Simulation summary

* bare amorphous HfO2, reaction Hf(NMe2)4 → Hf(NMe2)3* + NMe2* (Hf(NMe2)4 = tetrakis(dimethylamido)hafnium) at a full inhibitor layer of aniline (bound by aniline → C6H6N* + H*; 1.7 per nm²), less one molecule per cell,, 1.19 nm² cell, gas at 10 Pa: transition-state theory on optB88-vdW//r2SCAN+rVV10 (remark: not checked against measurements; from a constrained structure, not a true saddle; one patch of a glass that a learned potential made; other bonds change too; the constraint may raise the top; the reference layer relaxed to a lower form; with estimated vibrations) log10 of the reverse rate constant in s⁻¹ (250 °C) -5.7
* clean (100) surface of TiN, bis(cyclopentadienyl)nickel adsorbed, simulation cell cross-section 1.16 nm²: RPBE//r2SCAN+rVV10 (remark: not checked against measurements; the adsorbed molecule has a nearly broken bond) molecular adsorption energy (negative if bound) 0.05 eV